With rev-vdW-DF2//r²SCAN+rVV10, we obtain for the removal of one surface atom as InF3(g) on amorphous InGaZnO4 with 12.0 HF nm⁻² adsorbed on the clean surface (1.16 nm² cell) (remark: not checked against measurements; a rebuilt layer, which a real surface needn't reach; an upper bound; one patch of a glass that a learned potential made) a removal energy (at the easiest site found, with any ligands taken from the surface) of 3.96 eV.
Calculations on the removal of one surface atom as Ru(g) on F adsorbed on clean Ru(0001), coverage 1.3 nm⁻² (0.76 nm² cell) with r²SCAN+rVV10 (remark: not checked against measurements; an upper bound) yield a removal energy (at the easiest site found, with any ligands taken from the surface) of 8.10 eV.
Calculations on the removal of one surface atom as GaCl(g) on initially bare GaAs(110), after adsorbing 4.4 Cl per nm² (1.35 nm² cell) with r²SCAN+rVV10 (remark: not checked against measurements; a rebuilt layer, which a real surface needn't reach; an upper bound) yield a removal energy (at the easiest site found, with any ligands taken from the surface) of 3.52 eV.
With r²SCAN+rVV10, we obtain for the removal of one surface atom as Cu(g) on F adsorbed on clean Cu(110), coverage 5.6 nm⁻² (0.72 nm² cell) (remark: not checked against measurements; an upper bound) a removal energy (at the easiest site found, with any ligands taken from the surface) of 4.59 eV.